{"formula": "monoclinic Ag₂KRb₃P₂", "sg": "Pm, monoclinic", "case": "neutral potassium-on-rubidium antisite defect (site 1 of 3), simulation box of 32 atoms", "xc": "DFT-PBEsol", "calculated widest gap near the Fermi level [eV]": 1.123, "calculated gap between filled and empty levels [eV]": 1.123}